Q: What does r2SCAN+rVV10 give for a shorted capacitor of tetragonal (P4mm) BaTiO3 (001) between Pt(001) electrodes (17 cation planes thick, ending in BaO, fcc Pt strained to fit the film, abrupt single-domain model, with Pb in place of all the outermost cations at its top interface, polarized away from the top interface) (remark: not checked against measurements)?
A: The polarization perpendicular to the film for the geometry of its central layers, taken at zero electric field is 37.0 μC cm⁻², the displacement field D in the middle of the film is 37.5 μC cm⁻², the out-of-plane strain at the film center relative to bulk with the same in-plane lattice parameters is 0.3 % and the average out-of-plane polar cation–anion displacement in the bulk is 0.14 Å.

Q: What does r2SCAN+rVV10 give for (0001)-oriented wurtzite Al0.86Sc0.14N between short-circuited tantalum-terminated TaN(111) electrodes (8-cation-layer film, minority cations ordered in zigzag chains, NaCl-type TaN electrodes strained to the film's lattice, monodomain, sharp interfaces) (remark: not checked against measurements; an electrode reconstructed)?
A: The out-of-plane zero-field polarization of the structure at the film center, relative to the layered hexagonal phase is 123.9 μC cm⁻², the displacement field D in the middle of the film is 124.3 μC cm⁻² and the out-of-plane strain at the film center relative to bulk with the same in-plane lattice parameters is -0.1 %.

Task: estimate the r2SCAN+rVV10 result for a P42/nmc-phase Hf0.5Zr0.5O2(100) slab between two Ta-terminated TaN(111) contacts held at the same potential (8 cation planes thick, ordered alloy, clamped to the polar phase's lattice, pseudocubic indices, fourfold axis in the plane along the polar phase's long axis, rock-salt TaN strained to fit the film, abrupt single-domain model) (remark: not checked against measurements; some inner layers became distorted; an electrode reconstructed).
Answer: normal component of the zero-field polarization for the geometry of the film's central layers, measured from centrosymmetric cubic fluorite 3.8 μC cm⁻² and out-of-plane strain at the film center relative to bulk with the same in-plane lattice parameters 0.1 %

Task: estimate the r2SCAN+rVV10 result for a short-circuited Ir(110)/HfO2(001)/Ir(110) capacitor with a monoclinic (P21/c) film (d = 8 cation planes, strain-clamped to the polar phase, the 2-fold a axis along the polar phase's long axis, fcc Ir coherently strained to it, sharp single-domain model) (remark: not checked against measurements).
Answer: normal component of the zero-field polarization for the geometry of the film's central layers, measured from centrosymmetric cubic fluorite 0.0 μC cm⁻², displacement field D in the middle of the film 0.0 μC cm⁻² and out-of-plane strain at the film center relative to bulk with the same in-plane lattice parameters 0.2 %